ZrO2, orthorhombic Pbca, antipolar, V_O site fraction 6.25%, uncompensated (stress-free, Zr32O60 cell) was studied in r2SCAN+rVV10, where its volume per cation equals 33.39 Å³.
Within r2SCAN+rVV10, wurtzite AlN with La on 16.7% of the cation sites ((0001) film at -3% biaxial strain, one quasi-random Al40La8N48 cell, lowest unconstrained path found for polarization reversal in 48 formula units) is found to have a volume per cation at the transition state of 23.01 Å³, a transition-state c/a ratio of 1.704 and a computed band gap (at the transition state) of 2.70 eV.
Ga/F co-substituted polar orthorhombic Hf0.5Zr0.5O2, Ga at 6.25% of the cation sublattice and F at 3.12% of the anion sublattice (stress-free, one quasi-random Hf15Zr15Ga2O62F2 cell, uniform polarization reversal with oxygen crossing the cation planes, through Pbcm) was studied in r2SCAN+rVV10, where its volume per cation at the transition state equals 32.56 Å³ and its computed band gap (at the transition state) equals 4.64 eV.
Within r2SCAN+rVV10, P42/nmc tetragonal HfO2:(Ta,N), Ta on 12.5% of cation sites, N on 6.25% of anion sites (stress-free, one quasi-random Hf28Ta4O60N4 cell) (remark: the tetragonal cell is distorted, and is tetragonal only on average) is found to have a volume per cation of 33.23 Å³.
Within r2SCAN+rVV10, wurtzite GaN with Mg on 12.5% of the cation sites and Zr on 12.5% of the cation sites (stress-free, one quasi-random Ga36Mg6Zr6N48 cell, uniform polarization reversal through the layered hexagonal structure) is found to have a volume per cation at the transition state of 23.14 Å³, a transition-state c/a ratio of 1.365 and a computed band gap (at the transition state) of 1.75 eV.
Within r2SCAN+rVV10, AlN:Y (16.7 cat%), layered hexagonal structure with the layers fixed flat (clamped to the wurtzite phase's (0001) plane at +3% biaxial strain, one quasi-random Al40Y8N48 cell) is found to have a volume per cation of 21.41 Å³, a c-to-a ratio of 1.350 and an average biaxial film stress σf (compressive negative) of -9.7 GPa.
Ge-alloyed polar Pca2₁ Hf0.5Zr0.5O2 with Ge on 6.25% of cation sites ((111) film at -2% biaxial strain, one quasi-random Hf15Zr15Ge2O64 cell, uniform polarization reversal through the tetragonal structure) was studied in r2SCAN+rVV10 (remark: the tetragonal structure is distorted), where its volume per cation at the transition state equals 33.20 Å³ and its computed band gap (at the transition state) equals 4.64 eV.
HfO2 (polar orthorhombic Pca2₁) doped with Be on 3.12% of the cation sublattice and charge-balanced by vacancies on 1.56% of O sites ((001) film at +2% biaxial strain, one quasi-random Hf31BeO63 cell) was studied in r2SCAN+rVV10, where its volume per cation equals 34.08 Å³, its mean polar off-site displacement of the anion sublattice from fluorite equals 0.246 Å and its average biaxial film stress σf (compressive negative) equals 8.1 GPa.
erbium-doped wurtzite AlN (33.3% of cation sites) (stress-free, one quasi-random Al32Er16N48 cell) was studied in r2SCAN+rVV10, where its volume per cation equals 24.78 Å³, its c-to-a ratio equals 1.546 and its average internal cell parameter u, in units of c equals 0.3922.
Nd-doped tetragonal (P42/nmc) ZrO2 with Nd on 12.5% of cation sites and compensating vacancies on 3.12% of O sites (stress-free, one quasi-random Zr28Nd4O62 cell) was studied in r2SCAN+rVV10, where its volume per cation equals 34.38 Å³.
Within r2SCAN+rVV10, wurtzite GaN with Sc on 8.33% of the cation sites ((0001) film at 0% biaxial strain, one quasi-random Ga44Sc4N48 cell, lowest unconstrained path found for polarization reversal in 48 formula units) is found to have a volume per cation at the transition state of 23.54 Å³, a transition-state c/a ratio of 1.651 and a computed band gap (at the transition state) of 2.38 eV.
Within r2SCAN+rVV10, boron-doped wurtzite GaN (16.7% of cation sites) ((0001) film at 0% biaxial strain, one quasi-random Ga40B8N48 cell, uniform polarization reversal through the layered hexagonal structure) is found to have a volume per cation at the transition state of 21.75 Å³, a transition-state c/a ratio of 1.735 and a computed band gap (at the transition state) of 2.31 eV.
lanthanum-doped wurtzite AlN (33.3% of cation sites) ((0001) film at +2% biaxial strain, one quasi-random Al32La16N48 cell) was studied in r2SCAN+rVV10, where its volume per cation equals 27.29 Å³, its c-to-a ratio equals 1.541, its average internal cell parameter u, in units of c equals 0.3904 and its average biaxial film stress σf (compressive negative) equals 4.2 GPa.
Within r2SCAN+rVV10, layered hexagonal (held flat) GaN with Zn on 8.33% of the cation sites and O on 8.33% of the anion sites (stress-free, one quasi-random Ga44Zn4N44O4 cell) is found to have a volume per cation of 22.27 Å³ and a c-to-a ratio of 1.421.
Within r2SCAN+rVV10, antipolar orthorhombic (Pbca) Hf0.5Zr0.5O2 doped with 6.25 cat.% Si (clamped to the polar phase's (111) plane at 0% biaxial strain, in its own lowest orientation, one quasi-random Hf15Zr15Si2O64 cell) is found to have a volume per cation of 33.11 Å³ and an average biaxial film stress σf (compressive negative) of 1.8 GPa.
Within r2SCAN+rVV10, Pca2₁ HfO2 with Gd on 6.25% and Ta on 6.25% of the cation sites (stress-free, one quasi-random Hf28Gd2Ta2O64 cell, uniform polarization reversal through the tetragonal structure) (remark: 4f levels left out) is found to have a volume per cation at the transition state of 33.51 Å³ and a computed band gap (at the transition state) of 4.39 eV.
Within r2SCAN+rVV10, polar orthorhombic (Pca21) HfO2 with Al on 12.5% of the cation sites and compensating vacancies on 3.12% of the O sites, with the dopants filling adjacent cation planes in turn, normal to the polar phase's b axis (stress-free, Hf28Al4O62 cell) is found to have a volume per cation of 32.54 Å³ and a mean polar off-site displacement of the anion sublattice from fluorite of 0.239 Å.
La/F co-substituted polar orthorhombic ZrO2, La at 3.12% of the cation sublattice and F at 1.56% of the anion sublattice (stress-free, one quasi-random Zr31LaO63F cell) was studied in r2SCAN+rVV10, where its volume per cation equals 34.31 Å³ and its mean polar off-site displacement of the anion sublattice from fluorite equals 0.285 Å.
Within r2SCAN+rVV10, zinc- and vanadium-codoped wurtzite AlN, with 8.33% and 4.17% of cation sites occupied, respectively (stress-free, one quasi-random Al42Zn4V2N48 cell, uniform polarization reversal through the layered hexagonal structure) is found to have a volume per cation at the transition state of 19.87 Å³, a transition-state c/a ratio of 1.298 and a computed band gap (at the transition state) of 0.62 eV.
polar orthorhombic Hf0.5Zr0.5O2 (space group Pca2₁) ((111) film at -3% biaxial strain, one quasi-random Hf16Zr16O64 cell) was studied in r2SCAN+rVV10, where its volume per cation equals 32.33 Å³, its mean polar off-site displacement of the anion sublattice from fluorite equals 0.306 Å and its average biaxial film stress σf (compressive negative) equals -13.8 GPa.
Within r2SCAN+rVV10, antimony-doped wurtzite GaN (33.3% of cation sites) (stress-free, one quasi-random Ga32Sb16N48 cell) is found to have a volume per cation of 26.22 Å³, a c-to-a ratio of 1.697 and an average internal cell parameter u, in units of c of 0.3691.
polar orthorhombic HfO2 with both Si substitution (6.25% of cation sites) and uncompensated O-site vacancies (3.12% of O sites) (stress-free, one quasi-random Hf30Si2O62 cell, lowest unconstrained path found for polarization reversal in 32 formula units) was studied in r2SCAN+rVV10 (remark: the saddle is unconfirmed), where its volume per cation at the transition state equals 32.35 Å³ and its computed band gap (at the transition state) equals 1.58 eV.
Within r2SCAN+rVV10, indium-doped wurtzite GaN (8.33% of cation sites) ((0001) film at -3% biaxial strain, one quasi-random Ga44In4N48 cell) is found to have a volume per cation of 22.20 Å³, a c-to-a ratio of 1.704, an average internal cell parameter u, in units of c of 0.3686 and an average biaxial film stress σf (compressive negative) of -14.3 GPa.
Within r2SCAN+rVV10, gallium- and yttrium-codoped wurtzite AlN, with 16.7% and 16.7% of cation sites occupied, respectively (stress-free, one quasi-random Al32Ga8Y8N48 cell) is found to have a volume per cation of 23.17 Å³, a c-to-a ratio of 1.580 and an average internal cell parameter u, in units of c of 0.3856.
ZnO:Mg (16.7 cat%), layered hexagonal structure with the layers fixed flat (clamped to the wurtzite phase's (0001) plane at +3% biaxial strain, one quasi-random Zn40Mg8O48 cell) was studied in r2SCAN+rVV10, where its volume per cation equals 21.86 Å³, its c-to-a ratio equals 1.369 and its average biaxial film stress σf (compressive negative) equals -8.7 GPa.
Within r2SCAN+rVV10, polar orthorhombic (Pca21) ZrO2 with Y on 6.25% of the cation sites and compensating vacancies on 1.56% of the O sites ((001) film at -2% biaxial strain, one quasi-random Zr30Y2O63 cell) is found to have a volume per cation of 33.35 Å³, a mean polar off-site displacement of the anion sublattice from fluorite of 0.282 Å and an average biaxial film stress σf (compressive negative) of -9.4 GPa.
Within r2SCAN+rVV10, tetragonal (P42/nmc) HfO2 co-doped with Y on 6.25% and Ce on 3.12% of the cation sites, with compensating vacancies on 1.56% of the O sites (stress-free, one quasi-random Hf29Y2CeO63 cell) is found to have a volume per cation of 33.46 Å³.
Within r2SCAN+rVV10, Si,C-codoped wurtzite AlN with 8.33% of the cation sites occupied by Si and 8.33% of the anion sites by C (stress-free, one quasi-random Al44Si4C4N44 cell) is found to have a volume per cation of 20.75 Å³, a c-to-a ratio of 1.603 and an average internal cell parameter u, in units of c of 0.3818.
layered hexagonal (held flat) ZnO with Cd on 8.33% of the cation sites (stress-free, one quasi-random Zn44Cd4O48 cell) was studied in r2SCAN+rVV10, where its volume per cation equals 23.03 Å³ and its c-to-a ratio equals 1.301.
Within r2SCAN+rVV10, monoclinic ZrO2, space group P21/c, doped with neodymium (6.25% of cation sites) and containing 1.56% compensating oxygen vacancies (clamped to the polar phase's (111) plane at 0% biaxial strain, in its own lowest orientation, one quasi-random Zr30Nd2O63 cell) is found to have a volume per cation of 33.59 Å³ and an average biaxial film stress σf (compressive negative) of -7.1 GPa.
Within r2SCAN+rVV10, Pca2₁ HfO2 with Lu on 6.25% and Nb on 6.25% of the cation sites (stress-free, one quasi-random Hf28Lu2Nb2O64 cell) is found to have a volume per cation of 33.19 Å³ and a mean polar off-site displacement of the anion sublattice from fluorite of 0.286 Å.
Within r2SCAN+rVV10, Pca2₁ HfO2 with Y on 3.12% and Nb on 3.12% of the cation sites (stress-free, one quasi-random Hf30YNbO64 cell) is found to have a volume per cation of 33.22 Å³ and a mean polar off-site displacement of the anion sublattice from fluorite of 0.285 Å.